1. ordered CoNiAl0.5In1.5 (I4mm): revPBE (remark: doubtful: it includes the strain energy of another functional's geometry) mixing energy relative to CoNiIn2 and CoNiAl2 in the P4/mmm structure 48.58 meV/atom